Simulation summary

With r2SCAN, we obtain for AsO5Ta (P4/n, #85) (evaluated at temperature T = 600 K) a frequency below which phonons contribute 50% of κ_L in 100 nm grains of 87 cm-1 and a frequency below which phonons contribute 90% of κ_L in 100 nm grains of 438 cm-1.
With r2SCAN, we obtain for Ca5MnS6 (C2/m, #12) (evaluated at temperature T = 300 K) a frequency below which phonons contribute 50% of κ_L in 100 nm grains of 135 cm-1 and a frequency below which phonons contribute 90% of κ_L in 100 nm grains of 279 cm-1.
With r2SCAN, we obtain for BiMgO3 (R3, #146) (evaluated at temperature T = 600 K) a frequency below which phonons contribute 50% of κ_L in 100 nm grains of 50 cm-1 and a frequency below which phonons contribute 90% of κ_L in 100 nm grains of 223 cm-1.
Calculations on aluminium thiophosphate (I222, #23) (evaluated at temperature T = 600 K) with r2SCAN+rVV10 yield a frequency below which phonons contribute 50% of κ_L in 100 nm grains of 166 cm-1 and a frequency below which phonons contribute 90% of κ_L in 100 nm grains of 314 cm-1.
Calculations on N3WY (R3c, #161) (evaluated at temperature T = 300 K) with r2SCAN yield a frequency below which phonons contribute 50% of κ_L in 100 nm grains of 87 cm-1 and a frequency below which phonons contribute 90% of κ_L in 100 nm grains of 310 cm-1.
Calculations on MgZn4O5 (P3m1) (at 300 K) with r2SCAN yield a frequency below which phonons contribute 50% of κ_L in 100 nm grains of 114 cm-1 and a frequency below which phonons contribute 90% of κ_L in 100 nm grains of 259 cm-1.
With r2SCAN+U, we obtain for MnTi4(PO4)6 (R-3) (at 300 K) a frequency below which phonons contribute 50% of κ_L in 100 nm grains of 96 cm-1 and a frequency below which phonons contribute 90% of κ_L in 100 nm grains of 354 cm-1.
Calculations on ErBO3 (C2/c) (at 300 K) with r2SCAN yield a frequency below which phonons contribute 50% of κ_L in 100 nm grains of 70 cm-1 and a frequency below which phonons contribute 90% of κ_L in 100 nm grains of 274 cm-1.
With r2SCAN, we obtain for GaF3 (Cmcm) (at 300 K) a frequency below which phonons contribute 50% of κ_L in 100 nm grains of 81 cm-1 and a frequency below which phonons contribute 90% of κ_L in 100 nm grains of 350 cm-1.
With r2SCAN, we obtain for B2C2Sr (I4/mcm, #140) (evaluated at temperature T = 600 K) a frequency below which phonons contribute 50% of κ_L in 100 nm grains of 340 cm-1 and a frequency below which phonons contribute 90% of κ_L in 100 nm grains of 729 cm-1.
With r2SCAN, we obtain for Ca3LaP3 (P2_13, #198) (evaluated at temperature T = 600 K) a frequency below which phonons contribute 50% of κ_L in 100 nm grains of 54 cm-1 and a frequency below which phonons contribute 90% of κ_L in 100 nm grains of 199 cm-1.
With r2SCAN, we obtain for NdOCl (P4/nmm) (at 600 K) a frequency below which phonons contribute 50% of κ_L in 100 nm grains of 97 cm-1 and a frequency below which phonons contribute 90% of κ_L in 100 nm grains of 418 cm-1.
Calculations on BaN7Si4Yb (P6_3mc, #186) (evaluated at temperature T = 600 K) with r2SCAN yield a frequency below which phonons contribute 50% of κ_L in 100 nm grains of 81 cm-1 and a frequency below which phonons contribute 90% of κ_L in 100 nm grains of 458 cm-1.
Calculations on CCaO5Te (Pbca, #61) (evaluated at temperature T = 600 K) with r2SCAN yield a frequency below which phonons contribute 50% of κ_L in 100 nm grains of 47 cm-1 and a frequency below which phonons contribute 90% of κ_L in 100 nm grains of 193 cm-1.
Calculations on Gd2HfO5 (C2/c, #15) (evaluated at temperature T = 600 K) with r2SCAN yield a frequency below which phonons contribute 50% of κ_L in 100 nm grains of 73 cm-1 and a frequency below which phonons contribute 90% of κ_L in 100 nm grains of 365 cm-1.
Calculations on Ag2HgSiTe4 (I-42m, #121) (evaluated at temperature T = 300 K) with r2SCAN+rVV10 yield a frequency below which phonons contribute 50% of κ_L in 100 nm grains of 24 cm-1 and a frequency below which phonons contribute 90% of κ_L in 100 nm grains of 81 cm-1.